First-principles data

Formula	Case	Theory	Remark	Isotropic ¹¹⁵In HFCC [MHz]	Principal value of A(¹¹⁵In) with the smallest magnitude [MHz]	¹¹⁵In A-tensor principal value (middle by absolute value) [MHz]	¹¹⁵In hyperfine interaction along the principal axis of strongest coupling [MHz]
low-density amorphous structure of InGaZnO4 at 4.75 grams per cubic centimetre	In atom (neighbours O at 2.08, 2.12, 2.25 and 2.32 Å; nearest metal Ga at 2.95 Å; 1.89 Å from the defect) with the most spin in its sphere at an O vacancy (charge +1; the missing O was bonded to 1 In and 2 Zn; nearest metals In at 1.9 Å, Zn at 2.4 Å, Zn at 2.7 Å, Ga at 3.2 Å and Ga at 3.4 Å)	HSE06 on r2SCAN geometries	not checked against measurements; a learned potential made the glass; this method's Ga and In couplings were 30 to 70% too small in two measured radicals; the isotropic part lacks core polarization; this form is never the stable one in HSE06	4963	4871	4879	5139
amorphous In-Ga-Zn-O (In:Ga:Zn = 2:3:1)	In atom (neighbours O at 2.08, 2.09, 2.11, 2.16 and 2.17 Å; nearest metal Ga at 3.10 Å; 4.34 Å from the defect) at an O vacancy (charge +1; the missing O was bonded to 2 In and 1 Ga; nearest metals Ga at 1.8 Å, In at 2.5 Å, In at 2.5 Å, Zn at 2.9 Å and Ga at 3.0 Å)	LAK on r2SCAN geometries	not checked against measurements; a learned potential made the glass; it may ionize in a larger cell; the isotropic part lacks core polarization; this form is never the stable one in HSE06	102	101	101	106
amorphous In-Ga-Zn-O (In:Ga:Zn = 2:1:3)	In atom (neighbours O at 2.08, 2.15, 2.23 and 2.43 Å; H at 2.02 Å; nearest metal Zn at 3.04 Å; 2.02 Å from the defect) at an O vacancy holding one H (charge 0; as H on metal; the missing O was bonded to 2 In and 1 Zn; nearest metals Zn at 1.8 Å, In at 2.1 Å, In at 2.3 Å, In at 3.4 Å and Zn at 3.4 Å)	HSE06 on r2SCAN geometries	not checked against measurements; a learned potential made the glass; it may ionize in a larger cell; this method's Ga and In couplings were 30 to 70% too small in two measured radicals; the isotropic part lacks core polarization; this form is never the stable one in HSE06	1727	1678	1679	1823
amorphous In-Ga oxide (In:Ga = 1:2)	In atom (neighbours O at 2.07, 2.09, 2.11, 2.18 and 2.25 Å; nearest metal Ga at 3.08 Å; 4.05 Å from the defect) at an O vacancy (charge +1; the missing O was bonded to 1 In and 3 Ga; nearest metals In at 2.0 Å, Ga at 2.1 Å, Ga at 2.2 Å, Ga at 2.4 Å and Ga at 3.1 Å)	HSE06 on r2SCAN geometries	not checked against measurements; a learned potential made the glass; this method's Ga and In couplings were 30 to 70% too small in two measured radicals; the isotropic part lacks core polarization; this form is never the stable one in HSE06	63.2	62.4	62.6	64.5
amorphous InGaO_x (In/Ga = 1/5)	In atom (neighbours O at 2.13, 2.13, 2.14, 2.20, 2.23 and 2.27 Å; nearest metal Ga at 2.99 Å; 2.83 Å from the defect) at interstitial H (charge 0; as H on metal; nearest metals Ga at 2.2 Å, In at 2.8 Å, Ga at 2.8 Å, Ga at 3.0 Å and Ga at 3.1 Å)	r²SCAN	a learned potential made the glass; the structure isn't a minimum in HSE06; this method's Ga and In couplings were 30 to 70% too small in two measured radicals; the isotropic part lacks core polarization; this form is never the stable one in HSE06	-54.2	-53.1	-53.3	-56.0
amorphous In-Ga-Zn-O (In:Ga:Zn = 1:1:2)	In atom (neighbours O at 2.03, 2.05, 2.14, 2.16 and 2.62 Å; nearest metal Zn at 3.12 Å; 4.28 Å from the defect) at an O vacancy (charge +1; the missing O was bonded to 2 Ga and 1 Zn; nearest metals Ga at 1.9 Å, Zn at 2.6 Å, Ga at 2.9 Å, Zn at 3.1 Å and Zn at 3.2 Å)	r²SCAN	not checked against measurements; a learned potential made the glass; this method's Ga and In couplings were 30 to 70% too small in two measured radicals; the isotropic part lacks core polarization; this form is never the stable one in HSE06	64.4	62.5	63.0	67.7
amorphous In-Ga-Zn-O (In:Ga:Zn = 2:1:1)	In atom (neighbours O at 2.06, 2.13, 2.14, 2.19 and 2.24 Å; nearest metal Zn at 2.99 Å; 4.34 Å from the defect) at an O vacancy holding two H (charge +1; as two H on metals; the missing O was bonded to 1 In, 1 Ga and 2 Zn; nearest metals In at 1.8 Å, Zn at 2.2 Å, Zn at 2.2 Å, Ga at 2.3 Å and Zn at 3.5 Å)	HSE06 on r2SCAN geometries	a learned potential made the glass; the structure isn't a minimum in HSE06; this method's Ga and In couplings were 30 to 70% too small in two measured radicals; the isotropic part lacks core polarization; this form is never the stable one in HSE06	-29.3	-27.1	-30.1	-30.7
amorphous InZnO_x (In/Zn = 2/1)	In atom (neighbours O at 2.08, 2.10, 2.13, 2.18 and 2.23 Å; nearest metal In at 3.12 Å; 4.67 Å from the defect) at an O vacancy (charge +1; the missing O was bonded to 3 In; nearest metals In at 1.5 Å, In at 1.9 Å, In at 3.4 Å, Zn at 3.5 Å and In at 3.5 Å)	HSE06 on r2SCAN geometries	not checked against measurements; a learned potential made the glass; it may ionize in a larger cell; this method's Ga and In couplings were 30 to 70% too small in two measured radicals; the isotropic part lacks core polarization; this form is never the stable one in HSE06	105	103	103	110
amorphous In-Ga-Zn-O (In:Ga:Zn = 1:1:4)	In atom (neighbours O at 2.07, 2.10, 2.10, 2.24 and 2.33 Å; nearest metal Zn at 3.06 Å; 4.61 Å from the defect) at an O vacancy (charge +1; the missing O was bonded to 2 Ga and 1 Zn; nearest metals Ga at 1.6 Å, Zn at 1.8 Å, Ga at 2.0 Å, Ga at 3.3 Å and Ga at 3.4 Å)	HSE06 on r2SCAN geometries	not checked against measurements; a learned potential made the glass; it may ionize in a larger cell; this method's Ga and In couplings were 30 to 70% too small in two measured radicals; the isotropic part lacks core polarization; this form is never the stable one in HSE06	325	320	320	336
amorphous In-Ga-Zn-O (In:Ga:Zn = 5:1:6)	In atom (neighbours O at 2.10, 2.12, 2.20, 2.35, 2.37 and 2.39 Å; nearest metal Zn at 3.06 Å; 5.04 Å from the defect) at interstitial H (charge 0; as H on metal; nearest metals Zn at 1.7 Å, Zn at 1.8 Å, Ga at 2.9 Å, In at 3.0 Å and Zn at 3.1 Å)	r²SCAN	a learned potential made the glass; the structure isn't a minimum in HSE06; this method's Ga and In couplings were 30 to 70% too small in two measured radicals; the isotropic part lacks core polarization; this form is never the stable one in HSE06	-53.2	-51.9	-53.6	-54.2
amorphous In-Ga-Zn-O (In:Ga:Zn = 2:1:2)	In atom (neighbours O at 2.10, 2.11, 2.17, 2.24 and 2.25 Å; nearest metal In at 3.10 Å; 3.14 Å from the defect) at an O vacancy (charge +1; the missing O was bonded to 2 Ga and 1 Zn; nearest metals Ga at 1.7 Å, Zn at 2.0 Å, Ga at 2.3 Å, Zn at 3.0 Å and In at 3.1 Å)	HSE06 on r2SCAN geometries	not checked against measurements; a learned potential made the glass; it may ionize in a larger cell; this method's Ga and In couplings were 30 to 70% too small in two measured radicals; the isotropic part lacks core polarization; this form is never the stable one in HSE06	92.0	91.0	91.0	93.0
amorphous InGaO_x (In/Ga = 1/1)	In atom (neighbours O at 2.03, 2.07, 2.08 and 2.12 Å; nearest metal In at 3.25 Å; 2.13 Å from the defect) at an O vacancy (charge +1; the missing O was bonded to 3 In and 1 Ga; nearest metals In at 1.9 Å, In at 2.1 Å, Ga at 2.4 Å, In at 2.6 Å and In at 3.8 Å)	HSE06 on r2SCAN geometries	not checked against measurements; a learned potential made the glass; this method's Ga and In couplings were 30 to 70% too small in two measured radicals; the isotropic part lacks core polarization; this form is never the stable one in HSE06	363	341	345	404
amorphous InZnO_x (In/Zn = 1/2)	In atom (neighbours O at 2.06, 2.08, 2.14, 2.22 and 2.25 Å; nearest metal Zn at 2.97 Å; 4.18 Å from the defect) at an O vacancy (charge +1; the missing O was bonded to 1 In and 2 Zn; nearest metals Zn at 1.9 Å, Zn at 1.9 Å, In at 2.1 Å, Zn at 3.3 Å and Zn at 3.4 Å)	LAK on r2SCAN geometries	not checked against measurements; a learned potential made the glass; the isotropic part lacks core polarization; this form is never the stable one in HSE06	10.6	10.0	10.4	11.2
amorphous In-Ga-Zn-O (In:Ga:Zn = 4:1:1)	In atom (neighbours O at 2.11, 2.12, 2.14, 2.26, 2.32 and 2.38 Å; H at 2.20 Å; nearest metal In at 3.24 Å; 2.2 Å from the defect) at interstitial H (charge 0; as H on metal; nearest metals In at 2.2 Å, In at 2.6 Å, Ga at 2.6 Å, In at 2.7 Å and In at 3.0 Å)	LAK on r2SCAN geometries	a learned potential made the glass; the structure isn't a minimum in HSE06; the isotropic part lacks core polarization; this form is never the stable one in HSE06	-344	-327	-350	-356
amorphous In-Zn oxide (In:Zn = 5:1)	In atom (neighbours O at 2.06, 2.09, 2.13, 2.16 and 2.35 Å; nearest metal In at 3.24 Å; 2.16 Å from the defect) at an O vacancy (charge +1; the missing O was bonded to 3 In; nearest metals In at 1.8 Å, In at 2.0 Å, In at 2.2 Å, In at 3.6 Å and In at 3.6 Å)	HSE06 on r2SCAN geometries	not checked against measurements; a learned potential made the glass; this method's Ga and In couplings were 30 to 70% too small in two measured radicals; the isotropic part lacks core polarization; this form is never the stable one in HSE06	-1.0	-15.5	-19.7	32.3
amorphous In-Ga-Zn-O (In:Ga:Zn = 3:1:1)	In atom (neighbours O at 2.09, 2.14, 2.16, 2.19 and 2.25 Å; nearest metal In at 3.24 Å; 4.52 Å from the defect) at an O vacancy (charge +1; the missing O was bonded to 1 In and 3 Zn; nearest metals In at 2.1 Å, Zn at 2.2 Å, Zn at 2.5 Å, Zn at 2.7 Å and Zn at 3.3 Å)	r²SCAN	not checked against measurements; a learned potential made the glass; it may ionize in a larger cell; this method's Ga and In couplings were 30 to 70% too small in two measured radicals; the isotropic part lacks core polarization; this form is never the stable one in HSE06	179	178	179	182